{"formula": "yttrium vanadium nitride (YVN2)", "sg": "P63/mmc", "xc": "PBEsol", "formation enthalpy [eV/atom]": -1.37}
{"formula": "Ti5S4", "sg": "I4/m", "xc": "r²SCAN", "formation enthalpy [eV/atom]": -1.45}
{"formula": "La-Ir-Al compound LaIrAl6", "sg": "P4/mmm", "xc": "PBEsol", "ρ(300 K) [micro-ohm cm]": 18.3}
{"formula": "calcium indium chromium fluoride (CaInCrF6)", "sg": "P312", "case": "cell parameters taken from CaInVF6", "xc": "r²SCAN", "magnetic moment [μB per atom]": 0.33}
{"formula": "Na2Ga2O2SSe", "sg": "Pm", "case": "(001) biaxial strain, ε = +1%", "xc": "PBEsol", "mean atomic volume [Å3/atom]": 19.3}
{"formula": "cesium silver gold oxide (Cs6AgAuO2)", "sg": "P-6m2", "xc": "PBEsol", "lowest optical phonon frequency at Γ (imaginary shown as negative) [cm^-1]": 14.42}
{"formula": "ordered GeSe1.5S0.5", "sg": "Fmm2", "xc": "LDA", "remark": "doubtful: it includes the strain energy of another functional's geometry", "formation enthalpy [eV/atom]": -0.07}
{"formula": "hafnium molybdenum platinum sulfide (HfMo2PtS8)", "sg": "C2/m", "xc": "r²SCAN", "lowest optical phonon frequency at Γ (imaginary shown as negative) [cm^-1]": -63.83}
{"formula": "copper aluminum bismuth oxide (Cu2AlBiO6)", "sg": "R3", "xc": "r²SCAN", "mean atomic volume [Å3/atom]": 10.7}
{"formula": "zirconium titanium oxide (Zr5TiO3)", "sg": "P31m", "xc": "PBEsol+DMFT", "computed band gap Eg [eV]": 0.00}
{"formula": "GaAlNP", "sg": "P3m1", "xc": "PBEsol", "polycrystalline shear modulus in the Voigt-Reuss-Hill approximation [GPa]": 50.66, "modulus of elasticity (Hill average) [GPa]": 131.7, "second-order elastic constant C11 [GPa]": 162.8, "second-order elastic constant C12 [GPa]": 81.41, "second-order elastic constant C13 [GPa]": 62.13, "second-order elastic constant C33 [GPa]": 262.6}
{"formula": "aluminum vanadate", "sg": "F-43m", "case": "(001) biaxial strain, ε = +1%", "xc": "LDA", "lowest optical phonon frequency at Γ (imaginary shown as negative) [cm^-1]": -35.11}